Calculated properties

| Crystal | System | Method | Remark | ¹⁷O C_Q [MHz] |
|---|---|---|---|---|
| low-density a-InGaZnO4 model with ρ = 5.24 g·cm⁻³ | O atom (bonded to 2 Ga and 1 Zn at 1.84 to 1.92 Å), defect-free, quenched sample 4 | r2SCAN with semicore states | such values missed their lab check; a learned potential made the glass | 5.33 |